Simulation summary

crystal & case & theory & remark & min. nonbonded d(Co···H), Co in adsorbate, H in surface [Å] & largest change in Co-C bond length on adsorption [Å] & largest adsorption-induced change in C-C bond length [Å] \\
\hline
CoCp2 adsorbed on Si0.5Ge0.5(100)-(2×1), with one H on each dimer atom & molecularly adsorbed at 0.82 per nm² & r²SCAN+rVV10 & the gap nearly closes, so it's sensitive to the cell and method; one random arrangement of the alloy & 3.29 & 0.061 & -0.032 \\